PET-OMat-S+D3(BJ) (machine-learned potential) run on AgInCl4 [C2/m] (remark: without LO-TO splitting) finished: highest optical phonon frequency at Γ = 280 cm-1
PET-OMAD-S (machine-learned potential) run on tetragonal MoTiN [I-4m2] (remark: without LO-TO splitting) finished: highest optical phonon frequency at Γ = 660 cm-1
PET-OMat-S (machine-learned potential) run on TiPdSi2 [P21/m] (remark: without LO-TO splitting) finished: highest optical phonon frequency at Γ = 457 cm-1
PET-MAD-S 1.6 (machine-learned potential) run on orthorhombic PtZrSi₂ [Pmn2₁] (remark: without LO-TO splitting) finished: highest optical phonon frequency at Γ = 382 cm-1
EAM (force field) run on monoclinic Al₇Co [C2/m] (remark: without LO-TO splitting) finished: highest optical phonon frequency at Γ = 368 cm-1
PET-OMat-S (machine-learned potential) run on orthorhombic MoWTaP₃ [Amm2] (remark: without LO-TO splitting) finished: highest optical phonon frequency at Γ = 423 cm-1
PET-OMat-S (machine-learned potential) run on PdNiSi2 [P21/m] (remark: without LO-TO splitting) finished: highest optical phonon frequency at Γ = 374 cm-1
PET-OMat-S (machine-learned potential) run on Hf2W2N5 [C2/m] (remark: without LO-TO splitting) finished: highest optical phonon frequency at Γ = 668 cm-1
DFT (PBEsol) run on tetragonal PdCoFe₂ [P4/mmm] (remark: without LO-TO splitting) finished: highest optical phonon frequency at Γ = 266 cm-1
MACE-MPA-0 (machine-learned potential) run on monoclinic CoCuSr₄N₄ [C2/m] (remark: without LO-TO splitting) finished: highest optical phonon frequency at Γ = 720 cm-1
PET-OMat-S (machine-learned potential) run on trigonal Pb₆S₅Se [P-3m1] (remark: without LO-TO splitting) finished: highest optical phonon frequency at Γ = 223 cm-1
PET-OMAD-S (machine-learned potential) run on monoclinic Al₃Ga₂P₃As₂ [Cm] (remark: without LO-TO splitting) finished: highest optical phonon frequency at Γ = 426 cm-1